Calculated properties

bare Ru(0001) vs. methylated amorphous SiO2 standing in for SiOCH, σ(Si-CH3) = 2.8 nm⁻², σ(OH) = 1.4 nm⁻², initial uptake of (2,4-dimethylpentadienyl)(ethylcyclopentadienyl)ruthenium after the inhibitor (dimethylamino)trimethylsilane (100 Pa; a full layer wherever it stays), gas-phase precursor at a pressure of 10 Pa / transition-state theory on optB88-vdW//r2SCAN+rVV10 (no better than guessing on published processes) (remark: r2SCAN+rVV10 missed its lab check on sticking probabilities; first steps on ideal surfaces, not a film's selectivity; one patch of a glass that a learned potential made; the slab may have a lower form; this approach missed its lab check on selectivity; uptake on Ru(0001) may be too high; uptake on SiOCH is rough) / log10 of the Ru(0001)/SiOCH uptake rate ratio at 150 °C 8.6 / log10 of the Ru(0001)/SiOCH uptake rate ratio at 250 °C 6.2 / log10 of the Ru(0001)/SiOCH uptake rate ratio at 350 °C 4.9